Simulation summary

Calculations on near-interface N vacancy in Si3N4/Si(001) (2.1 Å into the amorphous Si3N4 from interface 1, total charge +1, reaction: among the atoms of the N vacancy + H2, a step that breaks Si-Si and H-H and forms Si-H and Si-H) with HSE (remark: one path at one site in one model; not checked against measurements) yield a ΔE = E_final − E_initial of -1.23 eV. With r2SCAN+rVV10, we obtain for the reaction Mo(CO)6 → Mo(CO)5* + CO* at a full inhibitor layer of butyl(dimethylamino)dimethylsilane (bound by SiMe2(nBu)(NMe2) → SiC8H20N* + ½ H2; 2.0 per nm²), less one molecule per cell, on Mo(110) (clean surface) (1.54 nm² of surface per supercell) a transition-state Bader charge of the reacting C atom of -0.12 e. Calculations on the Ti interstitial in β-Si3N4 (space group P63/m) with r2SCAN with HSE06 band edges (remark: a lower state may be missing; a further charge may be stable) yield a minimum stable charge q_min of -1 e. Calculations on wurtzite BeO with Zn on 50% of the cation sites (stress-free, one quasi-random Be24Zn24O48 cell, single domain) with r2SCAN+rVV10 (remark: not checked against measurements) yield a stiffness matrix element C11 of 277 GPa, a stiffness matrix element C12 of 131 GPa, a stiffness matrix element C13 of 116 GPa, a stiffness matrix element C33 of 300 GPa and a stiffness matrix element C44 of 70 GPa. With RPBE//rev-vdW-DF2, we obtain for the reaction IrO2* → IrO* + O* on Ir(111) a reaction barrier measured from the adsorbed reactant of 0.71 eV. Calculations on GaN (wurtzite), Zn content 8.33% and Ti content 8.33% of cation sites ((0001) film, -2% biaxial strain, one Ga40Zn4Ti4N48 SQS, single-domain) with GGA-PBEsol (remark: not checked against measurements) yield a stiffness matrix element C11 of 347 GPa, a stiffness matrix element C12 of 158 GPa, a stiffness matrix element C13 of 111 GPa, a stiffness matrix element C33 of 380 GPa and a stiffness matrix element C44 of 77 GPa. With HSE, we obtain for the Ag interstitial in diamond (C) (ground-state configuration along the migration path) (remark: a rival form or path lies close; the same calculation in r2SCAN missed its lab check) a lowest eigenvalue of the elastic dipole tensor in charge state 0 (positive for lattice expansion) of 48.0 eV, an intermediate eigenvalue of the elastic dipole tensor in charge state 0 (positive for lattice expansion) of 52.8 eV and a largest principal value of the elastic dipole tensor in charge state 0 (positive for lattice expansion) of 102.0 eV. With rev-vdW-DF2, we obtain for the reaction SiHCl2* → SiHCl* + Cl* on Si-terminated PtSi(011) (axes b < a < c) (remark: this method missed its lab check; no saddle was found on the path) an E_max(proposed path) − E(adsorbed reactant) of 0.27 eV. With RPBE//rev-vdW-DF2, we obtain for SiClOCH(CH3)2* dissociation to CH3CH(CH3)O* and SiCl* on the silicon-terminated (021) surface of C49-phase TiSi2 (a < c < b setting) a reaction barrier measured from the adsorbed reactant of 0.63 eV. With LAK on r2SCAN geometries, we obtain for a hydroxyl's O at interstitial H (charge -1; with two electrons trapped on metals) in amorphous oxide of In and Zn in the atomic ratio 5:1 (remark: such values missed their lab check; a learned potential made the glass; most sites may ionize in a larger cell; most sites include a lasting rearrangement of the glass; most sites are probably less stable than at charge +1) a mean magnitude of the ¹⁷O quadrupolar coupling constant C_Q over 8 sites of 4.76 MHz, a ¹⁷O C_Q magnitude (min of 8 sites) of 2.22 MHz, a ¹⁷O NMR quadrupolar coupling magnitude abs(C_Q), highest of 8 sites of 6.88 MHz and a ¹⁷O C_Q magnitude std. dev. (1σ, 8 sites) of 1.49 MHz. Calculations on the gas-phase ion-pair formation e⁻ + RuMeF3 → RuMeF2⁺ + F⁻ + e⁻ with ωB97M-V//ωB97X-D3(BJ) (remark: not checked against measurements; a ground state's spin is unsure) yield a thermodynamic threshold (T = 0 K) of 9.67 eV. Calculations on an M-phase (P21/c) HfO2 (011) film with 8 layers of metal ions and vacuum on both sides (uncapped, biaxial strain: -1.5%) with r2SCAN+rVV10 (remark: this method missed its lab check) yield a relative change in interlayer spacing from the bulk value for cation layers 1 and 2 (layer 1 at the surface, mean of the two faces) of -10.9 %, a relative change in interlayer spacing from the bulk value for cation layers 2 and 3 (layer 1 at the surface, mean of the two faces) of 2.2 %, a relative change in interlayer spacing from the bulk value for cation layers 3 and 4 (layer 1 at the surface, mean of the two faces) of -0.3 % and a relative change in interlayer spacing from the bulk value for cation layers 4 and 5 (layer 1 at the surface, mean of the two faces) of 0.2 %. With LC-ωPBE-D3(BJ)/SMD//B3LYP-D4, we obtain for the Si(NHSiH3)2(OH)-NHSiH3 + HCl reaction in water (Si–N bond breaking, silicon nitride cluster model) (3 extra waters included explicitly, relative to the preassociated etchant at 1 M, direct path without adduct, other than the lowest found) (remark: this method missed its lab check; ωB97M-V's Si-N barriers are far below those from measured etch rates) a free energy of activation ΔG_act (25 °C, max. rise from reactants or any prior minimum) of 50.1 kJ mol⁻¹. With ωB97M-V//ωB97X-D3(BJ), we obtain for the gas-phase dissociative ionization e⁻ + AlCl(OH2) → AlCl + H2O⁺ + 2 e⁻ (remark: not checked against measurements) a thermodynamic threshold (T = 0 K) of 12.79 eV. Calculations on *Ti(CH3)(NH)Cl3 + *H → *Ti(NH)Cl3 + *CH4 on the mixed N/Ti-terminated TiN(100) surface with optB88-vdW//rev-vdW-DF2 (remark: this method puts whole depositions too far uphill) yield a ΔEr (each adsorbed species calculated separately) of -1.46 eV. With PBE0-D3(BJ)//ωB97X-D3(BJ), we obtain for gas-phase silyl group transfer between ZnCl2 and Si2H6 producing Zn(SiH3)Cl and SiH3Cl (remark: not checked against measurements) a ΔHr(T = 298 K) of -1.6 kJ mol⁻¹. With r2SCAN+rVV10, we obtain for a parallel bilayer of BN in Ab Ab stacking (stacking written from the bottom layer up, anion sites capitalized) (remark: not checked against measurements) an energy relative to Ab Bc stacking of 28.33 meV per unit cell and an interlayer separation measured between the facing planes of atoms of 3.578 Å. With r2SCAN+rVV10, we obtain for Pd (space group Fm-3m) (remark: this method wrongly makes the bulk metal magnetic) an atomization energy per atom of 4.44 eV per atom. Experimentally, Pd (Fm-3m) has a cohesive energy of 93 kcal/mol (298 K, heat of sublimation). Calculations on a substitutional Al impurity at the Si site in 4H-SiC (4H polytype, Si(h) site, q = -1, no phonon-carrier scattering, defect concentration 1×10²⁰ cm⁻³) with HSE06 (partly with r2SCAN force constants) + T-matrix and Boltzmann transport (remark: the same calculation in r2SCAN missed its lab check on dopants that give free carriers; the defect's scattering is probably a little low) yield a ⟨τph-def⁻¹⟩ at 2 THz (IFC perturbation only) of 0.012 ns⁻¹, a ⟨τph-def⁻¹⟩ at 3 THz (IFC perturbation only) of 0.060 ns⁻¹, a ⟨τph-def⁻¹⟩ at 4 THz (IFC perturbation only) of 0.20 ns⁻¹, a ⟨τph-def⁻¹⟩ at 6 THz (IFC perturbation only) of 1.7 ns⁻¹, a ⟨τph-def⁻¹⟩ at 8 THz (IFC perturbation only) of 16 ns⁻¹ and a ⟨τph-def⁻¹⟩ at 12 THz (IFC perturbation only) of 24 ns⁻¹. Calculations on cleavage on the (111) plane of PtAl2 (space group Fm-3m) (fluorite-type structure, cut between atomic planes 1.70 Å apart, with Al outermost on both sides) with r²SCAN yield a dangling-bond density of the as-cut surface of 33.2 per nm² and a longitudinal elastic constant normal to the plane of 210 GPa. With GGA-PBEsol, we obtain for In on Ru's site in B2 RuAl (space group Pm-3m) (remark: not checked against measurements) an Ω_rel of 7.7 Å³, a strain derivative of the formation energy under tensile biaxial strain in the (001) plane of -110 meV/% and a dE_f/dε (uniaxial stress ∥ [100], tensile ε > 0) of -37 meV/%. Calculations on the reaction TiCl* + H* → Ti* + HCl* on Al-terminated γ-TiAl(110) with harmonic transition-state theory on RPBE//rev-vdW-DF2 yield a log10 of the forward rate constant in s⁻¹ at 200 °C, per site at unit coverages of -11.8, a log10 of the forward rate constant in s⁻¹ at 300 °C, per site at unit coverages of -7.3, a log10 of the forward rate constant in s⁻¹ at 400 °C, per site at unit coverages of -4.2 and a log10 of the reverse reaction rate per site in s⁻¹ at unit coverages and 300 °C of 12.9. Calculations on the dissociation of Ti(O)H2 into Ti(O)H and H in the gas phase with CCSD(T)//ωB97X-D3(BJ) (remark: not checked against measurements; some of this molecule's thresholds have a large triples correction) yield a bond dissociation energy (BDE) at 0 K of 2.83 eV. With GGA-PBEsol, we obtain for cleavage through a sheet of Ni on Fe sites in the (110) plane of Fe (space group Im-3m) (4.55 Ni per nm² or 1 per 4 primitive cells of the plane, neutral cell, cut between atomic planes 1.97 Å apart) (remark: this method missed its lab check) a change in relaxed ideal work of fracture per Ni atom (energy at the new surface minus that in the bulk, negative if embrittling) of -0.59 eV and a relative change in relaxed W_sep vs. the pure crystal of -7.3 %.